DFT results

According to transition-state theory on r2SCAN+rVV10 (no better than guessing on published processes), the initial uptake of tricarbonyl(trimethylenemethane)ruthenium after the inhibitor ethanol (100 Pa; a full layer wherever it stays) on clean (100) face of TiN versus amorphous Si3N4 carrying 4.3 NH2 and 4.3 NH groups per square nanometer (precursor at 10 Pa) (remark: this method missed its lab check on sticking probabilities; first steps on ideal surfaces, not a film's selectivity; one patch of a glass that a learned potential made; the limits are for a further step that takes 1 s or no time; the slab has a lower form; this approach missed its lab check on selectivity; uptake on Si3N4 is rough; uptake on TiN(100) may be too low) has a lower limit of log10 of the uptake rate on TiN(100) over that on Si3N4 (150 °C) of -20.4, a lower limit of log10 of the uptake rate on TiN(100) over that on Si3N4 (250 °C) of -17.3, a lower limit of log10 of the uptake rate on TiN(100) over that on Si3N4 (350 °C) of -16.4, a upper limit of log10 of the uptake rate on TiN(100) over that on Si3N4 (150 °C) of -16.3, a upper limit of log10 of the uptake rate on TiN(100) over that on Si3N4 (250 °C) of -12.2 and a upper limit of log10 of the uptake rate on TiN(100) over that on Si3N4 (350 °C) of -10.2.